DFT results

compound	symmetry	system	lab value	functional	remark	result
Mg2AuAgZn2	P-6m2	-	-	PBE	-	a-axis length 4.531 Å; c lattice constant 5.956 Å; density 7.593 g/cm^3; average nearest-neighbor distance ⟨dNN⟩ 2.729 Å; average distance from Zn to its 11 nearest neighbors 2.897 Å
MgZnSi2O6	P2/m	2/2 superlattice	-	SevenNet-l3i5 (machine-learned potential)	-	E_form -2.30 eV per atom
In2SeS	-	sheet, two layers, turned 180°, Se over S	-	LDA	doubtful	electron affinity (EA) 5.17 eV
W4GeSi7	Imm2	-	-	r²SCAN	-	a-axis length 4.565 Å; cell length b 9.133 Å; c lattice constant 7.849 Å; density 10.20 g/cm^3; average nearest-neighbor distance ⟨dNN⟩ 2.584 Å; average distance from W to its 10 nearest neighbors 2.625 Å
PbSiC2	P63mc	-	-	PBE	-	conduction-band effective mass 0.30 m_e
cubic BaTiO3	-	-	a = 4.031 Å (cubic), density = 6 g/cm³ (cubic perovskite)	r²SCAN	-	a-axis length 3.994 Å; density 6.078 g/cm^3; average nearest-neighbor distance ⟨dNN⟩ 2.162 Å; average distance from Ti to its 6 nearest neighbors 1.997 Å
In2GaAlSb2As2	P1	2/2 superlattice	-	PBE	-	calculated band-gap energy 0.00 eV
Fe2TeSeS2	Pm	2/2 superlattice	-	MACE-MPA-0 (machine-learned potential)	-	E_form -0.30 eV per atom
VPO3	-	two-dimensional (2D) nanosheet, 2L, θ = 0°, O aligned over a deeper O atom	-	PBE+D3(BJ)	doubtful: the cells may be in different spin or electronic states, so their differences needn't come from the stated change	magnetic moment 0.60 μ_B/atom
SbAsFeGaO6	R3	1/1 superlattice	-	MACE-MPA-0 (machine-learned potential)	not the ground state	volume 13.7 Å³/atom
LaScTaNbO8	I-4	1 + 1 superlattice	-	PBEsol	-	calculated band-gap energy 3.61 eV
Hg2Zn2Se2TeS	P3m1	1/1 superlattice	-	PET-OMat-S+D3(BJ) (machine-learned potential)	-	isotropic shear modulus μ (Hill approximation) 16.36 GPa; modulus of elasticity (Hill average) 44.41 GPa; C11 68.59 GPa; C12 41.40 GPa; C13 37.55 GPa; C33 101.8 GPa